DFT results

1. Hf2NbMn3 in R-3m: LDA magnetic moment per atom 0.35 Bohr magnetons per atom
2. Co3PtNi2 in I4_1/amd, -1.2% biaxial strain in the (001) plane: PET-OMat-S (machine-learned potential) cell volume per atom 11.6 Å³ per atom